Computed values

We ran HSE06+D3(BJ) on monoclinic NbTeS [P2/m, #10] (remark: doubtful: it includes the strain energy of another functional's geometry) and found that its mixing energy relative to NbTe2 and NbS2 in the P-3m1 structure is -14.10 meV/atom.